DFT results

compound	space group	system	method	near-Fermi-level density of states (DOS, window half-width ≈ 0.2 eV) [states/eV per atom]
Ti2TaC	P63/mmc	at 20 GPa	rev-vdW-DF2	0.827
La4As2SbBi	P2/m, #10	-	HSE06 hybrid DFT	0.062